First-principles data

tetragonal Fe$_2$B; DFT-PBE; net magnetic moment: 1.23 μB/atom; vs experimental value: saturation moment per atom = 1.27 μB (CuAl2 type)
RuCoSi2 (space group P21), (100) surface, 9.1 Å film; DFT-PBE; net magnetic moment: 0.00 μB/atom
Pd, (311)-oriented slab, about 10 Å thick, with Co for the outermost Pd; DFT-PBE; net magnetic moment: 0.73 μB/atom
Gd$_4$O$_4$SeS (space group P2/m); PBE0; net magnetic moment: 2.80 μB/atom
ZnMnCdTe$_3$(010) surface (space group Imm2), 6.6 Å film; DFT (LDA); net magnetic moment: 0.82 μB/atom
NiCoFe$_2$(110) surface (space group Pmmm), 8.1 Å film; DFT-r2SCAN; net magnetic moment: 2.02 μB/atom
FeMoCsP$_2$(100) surface (space group I$\bar{4}$m2), 3.9 Å film; DFT-PBE (remark: doubtful); net magnetic moment: 0.20 μB/atom
Co$_2$Pd(10$\bar{1}$0) surface (space group P6$_3$/mmc), 3.6 Å film; DFT-PBE; net magnetic moment: 1.42 μB/atom
AlCrNbC(11$\bar{2}$0) surface (space group P$\bar{6}$m2), 7.4 Å film; DFT-r2SCAN; net magnetic moment: 0.47 μB/atom
RbZrFeAs2 (space group I-4m2); WC; net magnetic moment: 0.60 μB/atom
VTiO$_4$ (space group P$\bar{4}$2$_1$m); DFT-r2SCAN; net magnetic moment: 0.17 μB/atom
MnPbCl$_2$I$_2$ (space group P2/m); DFT-PBE; net magnetic moment: 0.83 μB/atom
Ni$_2$CoFeB$_2$ (space group Fmm2); LAK; net magnetic moment: 0.75 μB/atom
GdScSi2 (space group Amm2), (010) surface, 6.3 Å film; DFT-PBE; net magnetic moment: 1.98 μB/atom
VO$_2$(R), (001)-oriented surface, 7.1 Å film; DFT-PBEsol; net magnetic moment: 0.20 μB/atom
Ni, (10$\bar{1}$0)-oriented slab, about 9 Å thick, with Pt for the outermost Ni; revPBE; net magnetic moment: 0.59 μB/atom